{"formula": "Sn16Ga2Ag9", "sg": "I4mm", "case": "middle pair", "xc": "DFT-r2SCAN", "lattice constant a [Å]": 9.545, "lattice constant c [Å]": 13.67, "shortest distance between the two Ga atoms [Å]": 3.956}